{"compound": "O_i in a-InGaZnO4 (quench rate 3 K/ps)", "system": "site whose relaxed q = 0 state is a peroxy group, bonds in Å: first O to Ga 1.93 and 1.94, second O to In 2.25 and Zn 2.38", "method": "HSE06 (relaxed in HSE06)", "remark": "a learned potential made the glass; not checked against measurements, and a related check on crystals missed; one site in one model", "effective electron–electron correlation energy U [eV]": -0.55}
{"compound": "V_O near the SiO2/4H-SiC interface, polar (0001) and (000-1) faces", "system": "in a-SiO2 0.9 Å from interface 1, the Si-face 4H-SiC(0001)/a-SiO2 interface, site bound to 2 Si", "method": "DFT (r2SCAN)", "remark": "one site in one model; the same calculation in HSE06 missed its lab check", "effective correlation energy U_eff at charge state +1 [eV]": -0.87}